DFT results

MnWO4 in P2/c by PET-OMat, harmonic, on a structure that the potential relaxed and DFT didn't (remark: without LO-TO splitting) → maximum zone-center phonon frequency (no LO-TO splitting) 833 1/cm [expt.: highest zone-centre phonon = 885 cm⁻¹ (wolframite, highest Raman-active mode (Ag); infrared modes not listed, Raman spectroscopy)]